{"compound": "α-cristobalite SiO2(101) surface with 4.9 single silanol groups per nm²", "system": "O atom (in a molecule with no bond to the surface; bonded to H and C; donating an H bond to O) of intact adsorbed CF3COOH, at a coverage of 0.61/nm²", "method": "r²SCAN ΔSCF on r²SCAN+rVV10 geometries", "remark": "its lab check passed, but had no case like this", "O 1s XPS peak position on a binding-energy scale zeroed at the adsorbate-free surface's vacuum level and calibrated with one measured line [eV]": 540.15, "ΔBE(O 1s) vs. the substrate peak [eV]": 2.18, "ΔBE_initial(O 1s) vs. substrate peak [eV]": 1.80, "final-state (screening) contribution to the O 1s binding energy shift from the substrate line [eV]": 0.38}
{"compound": "Al2O3 (amorphous, 7.2 surface OH per nm²)", "system": "surface O atom (bonded to H and Al; accepting an H bond from O; 0.5 Å below the surface's top heavy atom)", "method": "r²SCAN ΔSCF on r²SCAN+rVV10 geometries", "remark": "one small patch, and a learned potential made the glass; the surface is metastable, as it has a lower form", "O 1s ionization potential (IP, relative to vacuum, aligned to one experimental line) [eV]": 537.19, "ΔBE(O 1s) vs. the substrate peak [eV]": 1.16, "ΔBE_initial(O 1s) vs. substrate peak [eV]": 0.16, "final-state (screening) contribution to the O 1s binding energy shift from the substrate line [eV]": 1.00}
{"compound": "amino-functionalized (001) facet of monoclinic-phase HfO2, carrying 3.8 NH2 bridges and 3.8 OH bridges per nm²", "system": "surface O atom (bonded to H and 2 Hf; donating an H bond to O; 0.9 Å below the surface's top heavy atom; one of 4 alike)", "method": "r²SCAN ΔSCF on r²SCAN+rVV10 geometries", "remark": "its lab check passed, but had no case like this; the surface is metastable, as it has a lower form", "O 1s ionization potential (IP, relative to vacuum, aligned to one experimental line) [eV]": 535.74, "ΔBE(O 1s) vs. the substrate peak [eV]": 1.03, "ΔBE_initial(O 1s) vs. substrate peak [eV]": 0.24, "final-state (screening) contribution to the O 1s binding energy shift from the substrate line [eV]": 0.79}
{"compound": "Cl/Si(100)-(2×1) (1 ML, one Cl per dimer atom)", "system": "O atom (in Cl2MoO2; bonded to Mo, and to Si of the surface) of reacted MoO2Cl2 (turned into Cl3MoO2 (with Cl from the slab, on Si)), at a coverage of 0.85/nm²", "method": "HSE06 ΔSCF on r²SCAN+rVV10 geometries", "remark": "its lab check passed, but had no case like this; other products may be lower; less sure, as electrons probably drifted into a level that the hole pulls down", "O 1s XPS peak position on a binding-energy scale zeroed at the adsorbate-free surface's vacuum level and calibrated with one measured line [eV]": 536.71}
{"compound": "bare amorphous InGaZnO4 substrate", "system": "surface O atom (bonded to Ga, Zn and In, and to Hf of the adsorbate; 1.7 Å below the adsorbate-free surface's top heavy atom) beside intact adsorbed Hf(NMe2)4, at a coverage of 0.86/nm²", "method": "HSE06 ΔSCF on r²SCAN+rVV10 geometries", "remark": "its lab check passed, but had no case like this; one small patch, and a learned potential made the glass; partly dissociated, with a bond stretched by over 18%", "O 1s XPS peak position on a binding-energy scale zeroed at the adsorbate-free surface's vacuum level and calibrated with one measured line [eV]": 536.01, "ΔBE(O 1s) vs. the substrate peak [eV]": -0.04}
{"compound": "fluorinated wurtzite ZnO(10-10), with 11.9 F per nm²", "system": "surface O atom (bonded to 2 Zn, and to Mo of the adsorbate; 1.7 Å below the adsorbate-free surface's top heavy atom) beside reacted MoO2Cl2 (split into ClMoO2 (on F, O and Zn) and Cl (on Zn)), coverage 0.75 per nm²", "method": "r²SCAN ΔSCF on r²SCAN+rVV10 geometries", "remark": "its lab check passed, but had no case like this; the surface is metastable, as it has a lower form; other products may be lower", "O 1s XPS peak position on a binding-energy scale zeroed at the adsorbate-free surface's vacuum level and calibrated with one measured line [eV]": 538.00, "ΔBE(O 1s) vs. the substrate peak [eV]": 0.82, "ΔBE_initial(O 1s) vs. substrate peak [eV]": 0.75, "final-state (screening) contribution to the O 1s binding energy shift from the substrate line [eV]": 0.07}